DFT results

Within vdW-DF-cx, a neutral native Sb interstitial in InSb$_2$Se$_3$ (space group P$\bar{3}$m1, no. 164) (48-atom host supercell, chemical potentials taken from the elemental phases) (remark: doubtful: it includes the strain energy of another functional's geometry) is found to have a formation energy E$_f$ of 1.73 eV.